| formula | case | functional | remark | width of a shear domain wall (Frenkel-Kontorova model) [nm] |
|---|---|---|---|---|
| an antiparallel bilayer of PtS2 sliding from AbC AcB to AbC BaC stacking | under a vertical pressure of 4 GPa, sites lettered from the bottom, anions in capitals | LDA | the same calculation in r2SCAN+rVV10 missed its lab check | 1.91 |
| a parallel bilayer of WS2 sliding from AbA BcB to AbA CaC stacking | under a vertical pressure of 2 GPa, sites lettered from the bottom, anions in capitals | rev-vdW-DF2 | the same calculation in r2SCAN+rVV10 missed its lab check; sensitive to the choice of valence shells | 3.16 |
| an antiparallel bilayer of HfSe2 sliding from AbC AcB to AbC BaC stacking | under a vertical pressure of 4 GPa, sites lettered from the bottom, anions in capitals | optB86b-vdW | the same calculation in r2SCAN+rVV10 missed its lab check; sensitive to the choice of valence shells | 2.65 |
| parallel-stacked bilayer WSe2 along the AbA BcB → AbA CaC sliding path | at 2 GPa vertical pressure, sites listed from the bottom up, capitals for anions | rev-vdW-DF2 | the same calculation in r2SCAN+rVV10 missed its lab check; sensitive to the choice of valence shells | 3.04 |
| 0°-aligned InSe bilayer with one layer shifting laterally from AbbA BccB to AbbA CaaC registry | at 0.5 GPa vertical pressure, sites listed from the bottom up, capitals for anions | r2SCAN+rVV10 | this method missed its lab check | 3.15 |
| bilayer SnS2 in antiparallel alignment as it slides from the AbC AcB to the AbC BaC configuration | at 8 GPa vertical pressure, sites listed from the bottom up, capitals for anions | LDA | the same calculation in r2SCAN+rVV10 missed its lab check | 1.54 |
| a parallel bilayer of MoSe2 sliding from AbA BcB to AbA CaC stacking | at -4% biaxial strain, sites lettered from the bottom, anions in capitals | r2SCAN+rVV10 | this method missed its lab check | 4.85 |
| an antiparallel bilayer of PtSe2 sliding from AbC AcB to AbC BaC stacking | under a vertical pressure of 1 GPa, sites lettered from the bottom, anions in capitals | r2SCAN+rVV10 | this method missed its lab check | 2.64 |
| parallel BN bilayer along the Ab Bc → Ab Ca sliding path | at 4 GPa vertical pressure, sites listed from the bottom up, capitals for anions | optB86b-vdW | the same calculation in r2SCAN+rVV10 missed its lab check; sensitive to the choice of valence shells | 4.67 |
| bilayer of α-In2Se3-type Ga2S3 (fourfold side down) on α-In2Se3-type Ga2S3 (fourfold side up) sliding from AcBbA BcCaB to AcBbA CaAbC stacking | site order: bottom to top, uppercase = anion | LDA | the same calculation in r2SCAN+rVV10 missed its lab check | 4.28 |
| R-stacked bilayer H-MoTe2 along the AbA BcB → AbA CaC sliding path | at 8 GPa vertical pressure, sites listed from the bottom up, capitals for anions | rev-vdW-DF2 | the same calculation in r2SCAN+rVV10 missed its lab check; sensitive to the choice of valence shells | 1.59 |
| α-In2Se3/α-In2Se3 bilayer (top layer fourfold side up, bottom layer fourfold side down) undergoing interlayer translation from AbBcA BaCcB to AbBcA CbAaC | -4% equibiaxial strain, bottom-up stacking notation, uppercase anions | r2SCAN+rVV10 | this method missed its lab check; a layer's own planes slip at some shifts, so it may keep its form only by symmetry | 4.01 |
| bilayer HfS2 in antiparallel alignment as it slides from the AbC AcB to the AbC BaC configuration | at 1 GPa vertical pressure, sites listed from the bottom up, capitals for anions | r2SCAN+rVV10 | this method missed its lab check | 4.09 |
| bilayer of α-In2Se3-type In2S3 (fourfold side up) on α-In2Se3-type In2S3 (fourfold side down) sliding from AbBcA BaCcB to AbBcA CbAaC stacking | site order: bottom to top, uppercase = anion | optB86b-vdW | the same calculation in r2SCAN+rVV10 missed its lab check; a layer's own planes slip at some shifts, so it may keep its form only by symmetry; sensitive to the choice of valence shells | 3.39 |
| a parallel bilayer of MoS2 sliding from AbA BcB to AbA CaC stacking | under a vertical pressure of 2 GPa, sites lettered from the bottom, anions in capitals | r2SCAN+rVV10 | this method missed its lab check | 3.11 |